According to r2SCAN, an As dangling bond (backed by one Al, one Ga and one In) with added OH near the interface of Al2O3 on As-terminated In0.5Ga0.5As(001) (In0.5Ga0.5As side of interface 2 with Al2O3 (lower In0.5Ga0.5As(001) face, As-terminated), distance 0.8 Å) (remark: one site in one model; shallow levels aren't counted; a lower structure may be missing; the passivant doesn't stay bonded at the defect; the defect moves or rebonds away from this site) has a stable charge across the gap of In0.5Ga0.5As of -1 e.